Sc2Sb2Se3S3 [Pm] was studied in HSE06+D3, where its mixing energy relative to ScSbSe₃ and ScSbS₃ in the P21/m structure equals 9.877 meV atom⁻¹.
Within r2SCAN, Ba₂SiSe₂S₂ [P2₁/m, no. 11] is found to have a volume of 28.9 A^3/atom.
Within PET-OMAD-S (machine-learned potential), In3Ga2P5 [I-4m2] is found to have a lowest zone-center optical phonon frequency (negative if imaginary) of 53.57 cm^-1.
KGeF₂Cl [P2₁/m, no. 11] was studied in PBEsol (remark: doubtful), where its direction-averaged hole mass mh (harmonic mean) equals 0.941 m_0.